First-principles data

Q: What does r2SCAN with HSE06's shift give for Si$_{79}$C$_{16}$O$_{5}$ glass (2.169 g/cc) (remark: a learned potential made the glass; this method failed a lab check: refractive index)?
A: The refractive index at 633 nm is 3.703.

Task: estimate the r2SCAN with HSE06's shift result for B$_{40}$N$_{29}$H$_{31}$ glass (at.%, 2.009 g/cc) (remark: a learned potential made the glass; this method failed a lab check: refractive index).
Answer: refractive index at 633 nm 2.093

Q: What does r2SCAN with HSE06's shift give for amorphous N38H32Si30 at 2.204 g/cm³ (remark: a learned potential made the glass; this method failed a lab check: refractive index)?
A: The refractive index at 633 nm is 1.863.

Task: estimate the r2SCAN with HSE06's shift result for (In$_{2}$O$_{3}$)$_{0.518}$(Ga$_{2}$O$_{3}$)$_{0.3}$(SiO$_{2}$)$_{0.182}$ glass (remark: a learned potential made the glass).
Answer: refractive index at 633 nm 1.977

Task: estimate the r2SCAN with HSE06's shift result for Si$_{36}$C$_{16}$N$_{22}$H$_{26}$ glass (at.%, 2.189 g/cc) (remark: a learned potential made the glass; this method failed a lab check: refractive index).
Answer: refractive index at 633 nm 2.060

Task: estimate the r2SCAN with HSE06's shift result for amorphous C47B24H18N11 at 2.899 g/cm³ (remark: a learned potential made the glass; this method failed a lab check: refractive index).
Answer: refractive index at 633 nm 2.644

Task: estimate the r2SCAN with HSE06's shift result for amorphous In44Sn27Ga23Si6 oxide (remark: a learned potential made the glass).
Answer: refractive index at 633 nm 2.015

Q: What does r2SCAN with HSE06's shift give for (Al$_{2}$O$_{3}$)$_{0.425}$(SiO$_{2}$)$_{0.333}$(Y$_{2}$O$_{3}$)$_{0.125}$(La$_{2}$O$_{3}$)$_{0.117}$ glass (remark: a learned potential made the glass)?
A: The refractive index at 633 nm is 1.745.

Q: What does r2SCAN with HSE06's shift give for amorphous La38Bi28Te34 oxide (remark: a learned potential made the glass)?
A: The refractive index at 633 nm is 2.139.

Task: estimate the r2SCAN with HSE06's shift result for (SnO$_{2}$)$_{0.658}$(Ga$_{2}$O$_{3}$)$_{0.146}$(In$_{2}$O$_{3}$)$_{0.12}$(ZrO$_{2}$)$_{0.076}$ glass (remark: a learned potential made the glass).
Answer: refractive index at 633 nm 2.050

Task: estimate the r2SCAN with HSE06's shift result for amorphous In77Hf23 oxide (remark: a learned potential made the glass).
Answer: refractive index at 633 nm 2.101

Q: What does r2SCAN with HSE06's shift give for (SnO$_{2}$)$_{0.737}$(Ga$_{2}$O$_{3}$)$_{0.117}$(ZnO)$_{0.145}$ glass (remark: a learned potential made the glass)?
A: The refractive index at 633 nm is 2.052.